Relaxed structures from a DFT study of Sb on Ga's site in GaSb (F-43m)

They can include metastable forms and reference structures, such as a clean host or a free molecule. Learned potentials proposed many of the starting structures, and made any amorphous part.

A periodic cell (Ga107Sb109), relaxed in HSE06:
216
Lattice="0.0002 0 -18.3959 18.3976 0 -0.0002 0 -18.3979 0" pbc="T T T"
Ga 9.177 -15.31 -18.362
Ga 6.128 -12.26 -18.391
Ga 12.268 -12.254 -18.393
Ga 0.031 -12.241 -18.393
Ga 6.108 -6.163 -18.393
Ga 6.122 -0.003 -18.393
Sb 12.316 -0.051 -18.345
Sb 1.535 -16.861 -16.862
Sb 7.649 -16.866 -16.854
Sb 4.594 -13.794 -16.861
Sb 10.734 -13.781 -16.854
Sb 16.904 -13.756 -16.857
Sb 1.542 -10.714 -16.858
Sb 7.661 -10.726 -16.861
Sb 13.801 -10.725 -16.861
Sb 4.582 -7.675 -16.858
Sb 10.729 -7.667 -16.862
Sb 16.863 -7.661 -16.864
Sb 1.529 -4.598 -16.863
Sb 7.624 -4.639 -16.857
Sb 13.789 -4.589 -16.873
Sb 4.593 -1.536 -16.861
Sb 16.854 -1.524 -16.873
Sb 13.949 -16.643 -16.713
Sb 10.51 -1.684 -16.712
Ga 9.129 -18.382 -15.261
Ga 15.361 -18.383 -15.301
Ga 0.006 -15.328 -15.326
Ga 6.122 -15.326 -15.322
Ga 12.249 -15.261 -15.261
Ga 3.065 -12.26 -15.326
Ga 9.194 -12.254 -15.322
Ga 15.335 -12.257 -15.327
Ga -0.001 -9.193 -15.328
Ga 6.127 -9.197 -15.326
Ga 12.264 -9.198 -15.325
Ga 3.061 -6.131 -15.328
Ga 9.195 -6.138 -15.326
Ga 15.327 -6.124 -15.335
Ga 6.125 -3.07 -15.327
Ga 12.251 -3.095 -15.301
Ga 18.39 -3.061 -15.335
Ga 3.065 0.001 -15.325
Sb 4.595 -16.865 -13.79
Sb 10.731 -16.864 -13.787
Sb 16.888 -16.86 -13.774
Sb 1.537 -13.795 -13.793
Sb 7.663 -13.796 -13.795
Sb 13.805 -13.756 -13.758
Sb 4.599 -10.732 -13.793
Sb 10.732 -10.728 -13.79
Sb 16.867 -10.726 -13.795
Sb 1.53 -7.663 -13.796
Sb 7.662 -7.669 -13.793
Sb 13.798 -7.661 -13.799
Sb 4.594 -4.602 -13.795
Sb 10.727 -4.623 -13.774
Sb 16.861 -4.595 -13.801
Sb 1.529 -1.533 -13.799
Sb 7.624 -1.539 -13.758
Sb 13.789 -1.524 -13.808
Ga 3.068 -15.329 -12.259
Ga 9.195 -15.328 -12.257
Ga 15.336 -15.328 -12.259
Ga 0.002 -12.263 -12.263
Ga 6.132 -12.265 -12.259
Ga 3.065 -9.198 -12.263
Ga 9.196 -9.2 -12.259
Ga 15.334 -9.193 -12.266
Ga -0.002 -6.131 -12.266
Ga 6.131 -6.134 -12.263
Ga 3.061 -3.069 -12.266
Ga 9.195 -3.07 -12.259
Ga 15.326 -3.061 -12.272
Ga 12.267 -0.001 -12.255
Ga 12.268 -12.241 -12.234
Ga 12.263 -6.15 -12.247
Ga 0.017 0.002 -12.247
Ga 6.108 -0.003 -12.233
Sb 1.544 -16.861 -10.721
Sb 7.661 -16.862 -10.727
Sb 13.8 -16.861 -10.73
Sb 4.601 -13.798 -10.727
Sb 10.729 -13.794 -10.727
Sb 16.869 -13.795 -10.728
Sb 1.534 -10.731 -10.73
Sb 7.665 -10.734 -10.727
Sb 13.803 -10.714 -10.722
Sb 4.598 -7.667 -10.73
Sb 10.728 -7.676 -10.721
Sb 16.866 -7.663 -10.735
Sb 1.53 -4.601 -10.734
Sb 7.662 -4.604 -10.728
Sb 13.798 -4.598 -10.735
Sb 4.582 -1.538 -10.722
Sb 10.729 -1.534 -10.73
Sb 16.863 -1.533 -10.736
Ga 0.005 -15.329 -9.197
Ga 6.135 -15.33 -9.192
Ga 12.265 -15.329 -9.198
Ga 3.068 -12.264 -9.196
Ga 9.198 -12.267 -9.192
Ga 15.335 -12.26 -9.2
Ga 0.001 -9.198 -9.199
Ga 6.132 -9.201 -9.196
Ga 12.265 -9.205 -9.193
Ga 3.065 -6.133 -9.199
Ga 9.196 -6.138 -9.197
Ga 15.334 -6.131 -9.204
Ga -0.001 -3.069 -9.204
Ga 6.127 -3.07 -9.2
Ga 12.264 -3.071 -9.199
Ga 3.072 0 -9.192
Ga 9.196 0 -9.198
Ga 15.336 0.001 -9.2
Sb 4.6 -16.863 -7.664
Sb 10.731 -16.864 -7.668
Sb 16.872 -16.865 -7.67
Sb 1.537 -13.798 -7.664
Sb 7.667 -13.8 -7.66
Sb 13.801 -13.794 -7.671
Sb 4.602 -10.734 -7.663
Sb 10.731 -10.733 -7.665
Sb 16.869 -10.732 -7.666
Sb 1.534 -7.667 -7.666
Sb 7.665 -7.67 -7.664
Sb 13.803 -7.675 -7.683
Sb 4.599 -4.604 -7.666
Sb 10.732 -4.607 -7.67
Sb 16.867 -4.602 -7.671
Sb 1.542 -1.538 -7.683
Sb 7.661 -1.535 -7.671
Sb 13.801 -1.536 -7.672
Ga 12.268 -6.163 -6.157
Ga 0.031 -0.003 -6.157
Ga 3.073 -15.33 -6.13
Ga 9.203 -15.335 -6.129
Ga 15.34 -15.326 -6.144
Ga 0.005 -12.265 -6.133
Ga 6.136 -12.269 -6.129
Ga 12.27 -12.26 -6.138
Ga 3.068 -9.201 -6.133
Ga 9.198 -9.205 -6.13
Ga 15.335 -9.197 -6.138
Ga 0.002 -6.134 -6.134
Ga 6.132 -6.138 -6.133
Ga 3.065 -3.07 -6.138
Ga 9.194 -3.075 -6.144
Ga 15.335 -3.07 -6.141
Ga 6.128 -0.005 -6.137
Ga 12.268 -0.003 -6.143
Sb 1.537 -16.862 -4.604
Sb 7.66 -16.87 -4.605
Sb 13.807 -16.866 -4.616
Sb 4.605 -13.8 -4.598
Sb 10.738 -13.793 -4.605
Sb 16.867 -13.796 -4.602
Sb 1.537 -10.734 -4.6
Sb 7.667 -10.737 -4.598
Sb 13.801 -10.727 -4.604
Sb 4.601 -7.67 -4.6
Sb 10.729 -7.67 -4.604
Sb 16.869 -7.669 -4.603
Sb 1.536 -4.603 -4.603
Sb 7.663 -4.601 -4.602
Sb 13.805 -4.639 -4.642
Sb 4.594 -1.535 -4.604
Sb 10.733 -1.542 -4.616
Sb 16.904 -1.539 -4.642
Ga 15.4 -18.382 -3.136
Ga 0.007 -15.328 -3.07
Ga 6.136 -15.335 -3.062
Ga 12.299 -15.31 -3.088
Ga 3.072 -12.267 -3.067
Ga 9.203 -12.269 -3.062
Ga 15.34 -12.254 -3.072
Ga 0.005 -9.201 -3.069
Ga 6.135 -9.205 -3.067
Ga 12.265 -9.199 -3.069
Ga 3.068 -6.138 -3.069
Ga 9.195 -6.14 -3.07
Ga 15.335 -6.138 -3.07
Ga 0.006 -3.07 -3.07
Ga 6.121 -3.075 -3.072
Ga 12.249 -3.135 -3.136
Ga 3.066 0 -3.069
Ga 9.177 -0.034 -3.088
Sb 13.949 -1.683 -1.755
Sb 10.646 -16.779 -1.619
Sb 4.597 -16.864 -1.534
Sb 16.875 -16.864 -1.535
Sb 1.537 -13.794 -1.536
Sb 7.66 -13.793 -1.528
Sb 13.807 -13.781 -1.532
Sb 4.6 -10.733 -1.535
Sb 10.731 -10.729 -1.534
Sb 16.872 -10.728 -1.533
Sb 1.544 -7.676 -1.537
Sb 7.661 -7.67 -1.536
Sb 13.799 -7.667 -1.537
Sb 4.595 -4.607 -1.533
Sb 10.731 -4.61 -1.535
Sb 16.888 -4.623 -1.538
Sb 1.535 -1.534 -1.537
Sb 7.649 -1.542 -1.532
Ga 3.066 -15.329 0
Ga 15.4 -15.262 -0.016
Ga 3.072 -9.205 0
Ga 9.196 -9.199 0
Ga 15.336 -9.198 -0.002
Ga 0.017 -6.15 -0.002
Ga 12.266 -6.142 0.001
Ga 3.065 -3.071 -0.002
Ga 9.129 -3.135 -0.016
Ga 15.36 -3.095 -0.015
Ga 0.009 -0.001 0.001

A periodic cell (Ga107Sb109, charge +2), relaxed in HSE06:
216
Lattice="0.0002 0 -18.3959 18.3976 0 -0.0002 0 -18.3979 0" pbc="T T T"
Ga 6.123 -12.256 -18.39
Ga 3.066 -9.199 -18.394
Ga 0.009 -6.141 -18.388
Ga 9.148 -15.281 -18.343
Ga 15.381 -3.116 -18.335
Sb 1.541 -16.862 -16.86
Sb 7.636 -16.862 -16.861
Sb 4.595 -13.794 -16.863
Sb 10.729 -13.769 -16.862
Sb 16.875 -13.789 -16.853
Sb 1.535 -10.732 -16.862
Sb 7.661 -10.727 -16.863
Sb 13.801 -10.725 -16.86
Sb 4.599 -7.667 -16.862
Sb 10.729 -7.674 -16.86
Sb 16.87 -7.672 -16.862
Sb 1.54 -4.605 -16.861
Sb 7.656 -4.61 -16.853
Sb 13.804 -4.634 -16.857
Sb 4.593 -1.536 -16.86
Sb 16.899 -1.539 -16.857
Sb 13.903 -16.768 -16.758
Sb 10.635 -1.638 -16.758
Ga 9.153 -18.344 -15.283
Ga 0.012 -15.331 -15.328
Ga 6.117 -15.318 -15.315
Ga 12.212 -15.285 -15.283
Ga 3.066 -12.262 -15.326
Ga 15.333 -12.256 -15.328
Ga 9.185 -12.25 -15.316
Ga 0.006 -9.202 -15.325
Ga 6.129 -9.198 -15.326
Ga 12.266 -9.2 -15.324
Ga 15.35 -6.153 -15.312
Ga 3.07 -6.139 -15.325
Ga 9.199 -6.144 -15.329
Ga 0.021 -3.084 -15.312
Ga 6.123 -3.068 -15.328
Ga 12.326 -3.116 -15.28
Ga 15.381 -0.061 -15.28
Ga 3.068 -0.001 -15.324
Sb 4.595 -16.864 -13.793
Sb 10.729 -16.862 -13.767
Sb 16.874 -16.855 -13.787
Sb 1.535 -13.796 -13.794
Sb 7.661 -13.793 -13.793
Sb 13.808 -13.789 -13.787
Sb 4.598 -10.73 -13.796
Sb 10.731 -10.728 -13.793
Sb 16.867 -10.732 -13.794
Sb 1.536 -7.668 -13.795
Sb 7.663 -7.667 -13.794
Sb 13.8 -7.672 -13.791
Sb 4.599 -4.602 -13.794
Sb 10.722 -4.609 -13.787
Sb 16.872 -4.607 -13.79
Sb 1.54 -1.535 -13.791
Sb 7.656 -1.543 -13.787
Sb 13.804 -1.539 -13.763
Ga 6.126 -18.393 -12.256
Ga 3.066 -15.33 -12.26
Ga 15.333 -15.332 -12.252
Ga 0.003 -12.265 -12.261
Ga 6.128 -12.26 -12.259
Ga 12.26 -12.258 -12.256
Ga 3.068 -9.2 -12.26
Ga 9.197 -9.198 -12.26
Ga 15.336 -9.202 -12.258
Ga 0.008 -6.141 -12.256
Ga 6.132 -6.135 -12.261
Ga 12.273 -6.141 -12.256
Ga 3.07 -3.071 -12.258
Ga 9.199 -3.068 -12.252
Ga 0.008 -0.008 -12.256
Ga 9.185 -15.318 -12.247
Ga 15.35 -3.084 -12.244
Ga 12.266 -0.001 -12.238
Sb 1.534 -16.863 -10.73
Sb 7.661 -16.864 -10.727
Sb 13.801 -16.862 -10.723
Sb 4.597 -13.796 -10.731
Sb 10.731 -13.794 -10.727
Sb 16.867 -13.796 -10.73
Sb 1.533 -10.732 -10.731
Sb 7.663 -10.73 -10.731
Sb 13.8 -10.731 -10.73
Sb 4.599 -7.666 -10.731
Sb 10.73 -7.666 -10.73
Sb 16.867 -7.668 -10.729
Sb 1.536 -4.602 -10.728
Sb 7.663 -4.602 -10.73
Sb 13.8 -4.605 -10.725
Sb 4.599 -1.535 -10.73
Sb 10.729 -1.536 -10.723
Sb 16.87 -1.535 -10.725
Ga 0.004 -15.33 -9.198
Ga 6.128 -15.329 -9.198
Ga 12.265 -15.326 -9.198
Ga 3.066 -12.263 -9.198
Ga 9.196 -12.261 -9.198
Ga 15.335 -12.262 -9.199
Ga 0.004 -9.2 -9.197
Ga 6.131 -9.199 -9.198
Ga 12.267 -9.199 -9.198
Ga 3.068 -6.136 -9.197
Ga 9.197 -6.137 -9.198
Ga 15.336 -6.139 -9.195
Ga 0.006 -3.071 -9.194
Ga 6.129 -3.07 -9.199
Ga 12.266 -3.073 -9.197
Ga 3.066 -0.002 -9.198
Ga 9.193 0 -9.198
Ga 15.338 -0.001 -9.197
Sb 4.596 -16.861 -7.668
Sb 10.728 -16.861 -7.674
Sb 16.868 -16.864 -7.669
Sb 1.533 -13.796 -7.667
Sb 7.661 -13.793 -7.669
Sb 13.798 -13.794 -7.67
Sb 4.597 -10.73 -7.667
Sb 10.729 -10.729 -7.669
Sb 16.866 -10.731 -7.667
Sb 1.533 -7.666 -7.666
Sb 7.663 -7.666 -7.667
Sb 13.8 -7.667 -7.666
Sb 4.598 -4.601 -7.667
Sb 10.731 -4.603 -7.669
Sb 16.867 -4.602 -7.666
Sb 1.535 -1.534 -7.666
Sb 7.661 -1.533 -7.67
Sb 13.801 -1.536 -7.672
Ga 12.265 0 -6.158
Ga 0.008 -18.393 -6.139
Ga 3.066 -15.329 -6.136
Ga 9.196 -15.329 -6.145
Ga 15.346 -15.318 -6.148
Ga 0.005 -12.26 -6.137
Ga 6.13 -12.263 -6.135
Ga 12.271 -12.256 -6.141
Ga 3.066 -9.199 -6.134
Ga 9.196 -9.199 -6.136
Ga 15.335 -9.198 -6.135
Ga 0.003 -6.135 -6.133
Ga 6.128 -6.138 -6.137
Ga 12.26 -6.14 -6.139
Ga 3.066 -3.07 -6.135
Ga 9.185 -3.081 -6.148
Ga 15.333 -3.068 -6.142
Ga 6.123 -0.006 -6.141
Sb 1.537 -16.864 -4.604
Sb 7.651 -16.851 -4.613
Sb 13.8 -16.862 -4.629
Sb 4.595 -13.793 -4.604
Sb 10.718 -13.784 -4.613
Sb 16.869 -13.793 -4.604
Sb 1.533 -10.73 -4.602
Sb 7.661 -10.728 -4.604
Sb 13.798 -10.727 -4.604
Sb 4.597 -7.666 -4.602
Sb 10.731 -7.669 -4.604
Sb 16.867 -7.667 -4.602
Sb 1.534 -4.602 -4.602
Sb 7.661 -4.604 -4.604
Sb 13.808 -4.61 -4.609
Sb 4.595 -1.533 -4.604
Sb 10.729 -1.535 -4.628
Sb 16.875 -1.543 -4.609
Ga 15.378 -18.344 -3.112
Ga 0.017 -15.318 -3.08
Ga 6.119 -15.329 -3.069
Ga 12.318 -15.281 -3.117
Ga 3.066 -12.261 -3.069
Ga 9.196 -12.252 -3.068
Ga 15.346 -12.25 -3.08
Ga 0.004 -9.198 -3.068
Ga 6.128 -9.199 -3.069
Ga 12.265 -9.199 -3.072
Ga 3.066 -6.137 -3.068
Ga 9.185 -6.149 -3.08
Ga 15.333 -6.145 -3.066
Ga 0.012 -3.068 -3.066
Ga 6.117 -3.081 -3.08
Ga 12.212 -3.113 -3.112
Ga 9.148 -0.053 -3.117
Ga 3.066 0 -3.072
Sb 10.622 -16.754 -1.643
Sb 13.903 -1.638 -1.63
Sb 4.591 -16.861 -1.537
Sb 16.894 -16.862 -1.536
Sb 1.537 -13.794 -1.534
Sb 7.651 -13.784 -1.547
Sb 13.8 -13.769 -1.536
Sb 4.596 -10.729 -1.536
Sb 10.728 -10.723 -1.537
Sb 16.868 -10.728 -1.534
Sb 1.534 -7.666 -1.535
Sb 7.661 -7.669 -1.534
Sb 13.801 -7.674 -1.536
Sb 4.595 -4.603 -1.534
Sb 10.729 -4.629 -1.536
Sb 16.874 -4.609 -1.543
Sb 1.541 -1.536 -1.536
Sb 7.636 -1.535 -1.536
Ga 15.378 -15.286 -0.054
Ga 9.153 -3.113 -0.054
Sb 12.26 -18.393 -0.005
Ga 3.066 -15.326 0
Ga 0.007 -12.259 -0.005
Ga 12.265 -12.24 0
Ga 9.193 -9.199 0
Ga 15.338 -9.2 0.001
Ga 12.266 -6.159 0.001
Ga 6.125 -6.14 -0.005
Ga 3.067 -3.073 0.001
Ga 0.026 -0.001 0.001
Ga 6.107 0 0

A periodic cell (Ga107Sb109, charge +2), relaxed in HSE06:
216
Lattice="0.0002 0 -18.3959 18.3976 0 -0.0002 0 -18.3979 0" pbc="T T T"
Ga 6.124 -12.256 -18.39
Ga 0.009 -6.141 -18.388
Ga 9.149 -15.281 -18.343
Ga 15.382 -3.116 -18.335
Sb 1.541 -16.862 -16.86
Sb 7.636 -16.862 -16.862
Sb 4.595 -13.794 -16.863
Sb 10.729 -13.769 -16.862
Sb 16.875 -13.789 -16.853
Sb 1.535 -10.731 -16.862
Sb 7.661 -10.727 -16.863
Sb 13.801 -10.725 -16.86
Sb 4.599 -7.667 -16.862
Sb 10.729 -7.674 -16.86
Sb 16.87 -7.672 -16.862
Sb 1.54 -4.605 -16.862
Sb 7.656 -4.61 -16.853
Sb 13.804 -4.633 -16.858
Sb 4.593 -1.536 -16.86
Sb 16.899 -1.539 -16.858
Sb 13.903 -16.768 -16.759
Sb 10.635 -1.638 -16.758
Ga 9.153 -18.344 -15.283
Ga 0.012 -15.331 -15.328
Ga 6.117 -15.318 -15.316
Ga 12.212 -15.286 -15.283
Ga 3.066 -12.262 -15.326
Ga 15.333 -12.255 -15.328
Ga 9.185 -12.25 -15.316
Ga 0.006 -9.202 -15.325
Ga 6.129 -9.198 -15.326
Ga 12.266 -9.2 -15.324
Ga 15.35 -6.153 -15.312
Ga 3.07 -6.139 -15.325
Ga 9.199 -6.144 -15.329
Ga 0.021 -3.084 -15.312
Ga 6.123 -3.068 -15.328
Ga 12.326 -3.116 -15.28
Ga 15.381 -0.061 -15.28
Ga 3.068 -0.001 -15.324
Sb 4.595 -16.864 -13.793
Sb 10.729 -16.862 -13.768
Sb 16.875 -16.855 -13.787
Sb 1.535 -13.796 -13.795
Sb 7.661 -13.793 -13.793
Sb 13.809 -13.789 -13.787
Sb 4.598 -10.73 -13.796
Sb 10.731 -10.728 -13.793
Sb 16.868 -10.731 -13.794
Sb 1.536 -7.668 -13.795
Sb 7.663 -7.667 -13.795
Sb 13.8 -7.672 -13.792
Sb 4.599 -4.602 -13.794
Sb 10.722 -4.609 -13.787
Sb 16.872 -4.607 -13.79
Sb 1.54 -1.534 -13.791
Sb 7.656 -1.543 -13.787
Sb 13.804 -1.538 -13.763
Ga 6.126 -18.393 -12.257
Ga 3.066 -15.329 -12.26
Ga 15.333 -15.331 -12.252
Ga 0.003 -12.264 -12.261
Ga 6.128 -12.26 -12.259
Ga 12.26 -12.258 -12.257
Ga 3.068 -9.2 -12.261
Ga 9.197 -9.198 -12.26
Ga 15.336 -9.202 -12.258
Ga 0.008 -6.141 -12.256
Ga 6.132 -6.135 -12.261
Ga 12.273 -6.141 -12.256
Ga 3.07 -3.071 -12.258
Ga 9.199 -3.068 -12.252
Ga 0.008 -0.008 -12.256
Ga 9.185 -15.318 -12.248
Ga 15.35 -3.084 -12.244
Ga 12.266 -0.001 -12.238
Sb 1.534 -16.862 -10.73
Sb 7.661 -16.864 -10.727
Sb 13.801 -16.862 -10.723
Sb 4.597 -13.796 -10.731
Sb 10.731 -13.794 -10.728
Sb 16.867 -13.796 -10.73
Sb 1.534 -10.731 -10.731
Sb 7.663 -10.73 -10.731
Sb 13.8 -10.731 -10.73
Sb 4.599 -7.666 -10.731
Sb 10.73 -7.667 -10.73
Sb 16.867 -7.668 -10.729
Sb 1.536 -4.602 -10.729
Sb 7.663 -4.602 -10.73
Sb 13.8 -4.605 -10.725
Sb 4.599 -1.534 -10.73
Sb 10.729 -1.536 -10.723
Sb 16.87 -1.534 -10.725
Ga 0.004 -15.329 -9.199
Ga 6.128 -15.329 -9.198
Ga 12.266 -15.326 -9.198
Ga 3.067 -12.263 -9.198
Ga 9.196 -12.261 -9.198
Ga 15.335 -12.262 -9.199
Ga 0.004 -9.2 -9.197
Ga 6.131 -9.199 -9.198
Ga 12.267 -9.199 -9.198
Ga 3.068 -6.136 -9.197
Ga 9.197 -6.137 -9.199
Ga 15.336 -6.138 -9.195
Ga 0.006 -3.071 -9.195
Ga 6.129 -3.07 -9.199
Ga 12.266 -3.073 -9.197
Ga 3.066 -0.002 -9.198
Ga 9.193 0 -9.198
Ga 15.338 -0.001 -9.197
Sb 4.596 -16.861 -7.669
Sb 10.728 -16.861 -7.674
Sb 16.868 -16.864 -7.67
Sb 1.534 -13.796 -7.667
Sb 7.661 -13.793 -7.669
Sb 13.798 -13.794 -7.67
Sb 4.598 -10.73 -7.667
Sb 10.729 -10.729 -7.669
Sb 16.866 -10.73 -7.667
Sb 1.534 -7.666 -7.666
Sb 7.663 -7.666 -7.667
Sb 13.8 -7.667 -7.666
Sb 4.598 -4.601 -7.667
Sb 10.731 -4.603 -7.669
Sb 16.868 -4.602 -7.666
Sb 1.534 -1.534 -7.666
Sb 7.661 -1.533 -7.67
Sb 13.801 -1.536 -7.672
Ga 12.265 0 -6.158
Ga 0.008 -18.393 -6.139
Ga 3.067 -15.329 -6.136
Ga 9.196 -15.329 -6.146
Ga 15.346 -15.318 -6.148
Ga 0.005 -12.26 -6.137
Ga 6.13 -12.263 -6.135
Ga 12.272 -12.256 -6.141
Ga 3.067 -9.199 -6.134
Ga 9.196 -9.199 -6.136
Ga 15.335 -9.198 -6.136
Ga 0.003 -6.135 -6.133
Ga 6.128 -6.138 -6.137
Ga 12.26 -6.14 -6.139
Ga 3.066 -3.07 -6.135
Ga 9.185 -3.081 -6.148
Ga 15.333 -3.068 -6.142
Ga 6.123 -0.006 -6.141
Sb 1.537 -16.864 -4.604
Sb 7.652 -16.851 -4.613
Sb 13.8 -16.862 -4.629
Sb 4.595 -13.793 -4.604
Sb 10.718 -13.784 -4.613
Sb 16.869 -13.793 -4.604
Sb 1.534 -10.73 -4.602
Sb 7.661 -10.728 -4.604
Sb 13.798 -10.727 -4.604
Sb 4.597 -7.666 -4.602
Sb 10.731 -7.669 -4.604
Sb 16.867 -7.667 -4.602
Sb 1.535 -4.602 -4.602
Sb 7.661 -4.604 -4.604
Sb 13.808 -4.609 -4.609
Sb 4.595 -1.533 -4.604
Sb 10.729 -1.535 -4.629
Sb 16.874 -1.543 -4.609
Ga 15.378 -18.344 -3.112
Ga 0.017 -15.318 -3.08
Ga 6.119 -15.329 -3.069
Ga 12.318 -15.281 -3.117
Ga 3.067 -12.261 -3.069
Ga 9.196 -12.252 -3.069
Ga 15.346 -12.25 -3.08
Ga 0.004 -9.198 -3.068
Ga 6.128 -9.199 -3.069
Ga 12.265 -9.199 -3.072
Ga 3.066 -6.137 -3.068
Ga 9.185 -6.149 -3.08
Ga 15.333 -6.144 -3.067
Ga 0.012 -3.068 -3.066
Ga 6.117 -3.081 -3.08
Ga 12.212 -3.113 -3.112
Ga 9.148 -0.053 -3.116
Ga 3.066 0 -3.072
Sb 10.622 -16.755 -1.643
Sb 13.903 -1.638 -1.63
Sb 4.591 -16.861 -1.537
Sb 16.894 -16.862 -1.536
Sb 1.537 -13.794 -1.534
Sb 7.652 -13.784 -1.547
Sb 13.8 -13.769 -1.536
Sb 4.596 -10.729 -1.537
Sb 10.728 -10.723 -1.537
Sb 16.868 -10.728 -1.534
Sb 1.534 -7.666 -1.535
Sb 7.661 -7.669 -1.534
Sb 13.801 -7.674 -1.536
Sb 4.595 -4.603 -1.534
Sb 10.729 -4.629 -1.536
Sb 16.874 -4.609 -1.544
Sb 1.541 -1.536 -1.536
Sb 7.636 -1.535 -1.536
Ga 15.378 -15.286 -0.054
Ga 9.153 -3.113 -0.054
Sb 12.26 -18.393 -0.005
Ga 3.066 -15.326 0
Ga 0.007 -12.258 -0.005
Ga 12.265 -12.24 -0.001
Ga 3.066 -9.199 0.002
Ga 9.193 -9.199 0
Ga 15.338 -9.2 0.001
Ga 12.266 -6.159 0
Ga 6.126 -6.14 -0.005
Ga 3.067 -3.073 0.001
Ga 0.026 -0.001 0.001
Ga 6.107 0 0
